DFT results

| Compound | Space group | Method | Remark | Energy of mixing ΔE_mix (reference states: SrHfO3 and MgHfO3, both in space group I4/mcm) [meV atom⁻¹] |
|---|---|---|---|---|
| strontium magnesium hafnium oxide SrMgHf2O6 | No. 121 | PBE | doubtful: it includes the strain energy of another functional's geometry | -11.43 |